Within r2SCAN+U, CeCrSbO6 [P-31c] is found to have an ab-plane hole mass of 5.0 mₑ and an effective hole mass along the crystallographic c axis of 9.3 mₑ.

RbNa2B6O10Cl [P212121] was studied in r2SCAN meta-GGA, where its effective hole mass along the crystallographic c axis equals 6.5 mₑ, its mh* (∥ b) equals 6.9 mₑ and its a-axis hole mass mh,a equals 20 mₑ.

Within r2SCAN+U, Na3CrSiO4(CO3) [P21/m] is found to have a mh* (∥ b) of 21 mₑ and an a-axis hole mass mh,a of 38 mₑ.

C8H12N2O3 [P21] was studied in r2SCAN+rVV10, where its hole eff. mass (10° from a) equals 2.1 mₑ, its mh* (10° from c*) equals 4.2 mₑ and its mh* (∥ b) equals 45 mₑ.

C6H4CdN6O8Pb2 [C2/c] was studied in r2SCAN+rVV10, where its hole eff. mass (16° from c) equals 1.8 mₑ, its mh* (∥ b) equals 1.8 mₑ and its mh* (16° from a*) equals 7.1 mₑ.

Within r2SCAN+U, TiV2O6 (titanium vanadium oxide) [C2/m] is found to have a mh* (∥ b) of 2.1 mₑ and an a-axis hole mass mh,a of 30 mₑ.

LaGdZn2Sb2O2 [P4mm] was studied in r2SCAN meta-GGA, where its ab-plane hole mass equals 0.24 mₑ and its effective hole mass along the crystallographic c axis equals 1.7 mₑ.

Within r2SCAN+rVV10, C15H9N [Fdd2] is found to have an effective hole mass along the crystallographic c axis of 0.43 mₑ and an a-axis hole mass mh,a of 1.5 mₑ.

Within r2SCAN meta-GGA, thortveitite (Sc2Si2O7) [C2/m] is found to have a hole eff. mass (31° from a) of 1.9 mₑ, a mh* (∥ b) of 7.8 mₑ and a mh* (31° from c*) of 8.0 mₑ.

Within r2SCAN meta-GGA, LiSi2BO6 [Ibam] is found to have an effective hole mass along the crystallographic c axis of 1.8 mₑ, a mh* (∥ b) of 3.0 mₑ and an a-axis hole mass mh,a of 13 mₑ.

Within r2SCAN meta-GGA, K4(H6TeO6)(P4O12)·2H2O [C2/c] is found to have an a-axis hole mass mh,a of 7.6 mₑ and an out-of-plane hole effective mass (⊥ ab) of 37 mₑ.

Within r2SCAN+rVV10, BaAsS2 [C2] is found to have an effective mass of holes at an angle of 27° to [10−1] of 0.52 mₑ, an effective mass of holes at an angle of 11° to [101] of 2.1 mₑ and a mh* (∥ b) of 4.7 mₑ.

BaSrV4N8 (barium strontium vanadium nitride) [P-31m] was studied in r2SCAN meta-GGA, where its ab-plane hole mass equals 1.5 mₑ and its effective hole mass along the crystallographic c axis equals 13 mₑ.

Within r2SCAN+rVV10, CsMg4Sb2As [P4/mmm] is found to have an ab-plane hole mass of 0.66 mₑ and an effective hole mass along the crystallographic c axis of 1.4 mₑ.

Within r2SCAN meta-GGA, NaMgGa(SO4)3 [R3c] is found to have an ab-plane hole mass of 1.8 mₑ and an effective hole mass along the crystallographic c axis of 8.3 mₑ.

Ra2CdAs2 [Cmc21] was studied in r2SCAN+rVV10, where its a-axis hole mass mh,a equals 0.21 mₑ, its mh* (∥ b) equals 0.94 mₑ and its effective hole mass along the crystallographic c axis equals 1.3 mₑ.

YScSi2O7 [C2] was studied in r2SCAN meta-GGA, where its effective mass of holes at an angle of 5° to [10−1] equals 1.7 mₑ and its effective hole mass at right angles to that direction equals 4.2 mₑ.

Within r2SCAN meta-GGA, MgInAlO4 [P4122] is found to have an ab-plane hole mass of 1.3 mₑ and an effective hole mass along the crystallographic c axis of 22 mₑ.

CaCdO2 (calcium cadmium oxide) [P4/mmm] was studied in r2SCAN meta-GGA, where its ab-plane hole mass equals 1.7 mₑ and its effective hole mass along the crystallographic c axis equals 0.46 mₑ.

Within r2SCAN+rVV10, CdZnCl4 [C2/m] is found to have a hole eff. mass (2° from c) of 1.4 mₑ, a mh* (∥ b) of 2.2 mₑ and a mh* (2° from a*) of 5.4 mₑ.

Within r2SCAN+rVV10, Bi2AuF12 (bismuth gold fluoride) [P-1] is found to have a mh* (8° from a*) of 20 mₑ.

Within r2SCAN+U, CrSnSbO6 [P42nm] is found to have an ab-plane hole mass of 12 mₑ and an effective hole mass along the crystallographic c axis of 36 mₑ.

Within r2SCAN+rVV10, Ca5Sn2Te2 (calcium tin telluride) [Cmce] is found to have an effective hole mass along the crystallographic c axis of 1.7 mₑ, a mh* (∥ b) of 1.7 mₑ and an a-axis hole mass mh,a of 33 mₑ.

Within r2SCAN meta-GGA, ZnGeN2 [I-42d] is found to have an ab-plane hole mass of 1.1 mₑ and an effective hole mass along the crystallographic c axis of 0.61 mₑ.